Simulation summary

NiSb on Si(001) / r2SCAN with HSE06 band edges (remark: this method failed a lab check: a barrier's change between two nitrides or other such compounds on Si or Ge) / electron Schottky barrier: 0.535 eV / hole Schottky barrier: 0.584 eV
xenon(110) deposited on gadolinium oxide (110) / r2SCAN+rVV10 / work of separation (WoS): 0.183 J/m² / minimum distance across the interface d$_{min}$: 3.36 angstrom / interface dipole (ID): -0.135 eV